First-principles data

## Mo1 O6 Sc3 [R-3, rhombohedral]
r2SCAN+U results
net magnetization: 0.0 μ_B/atom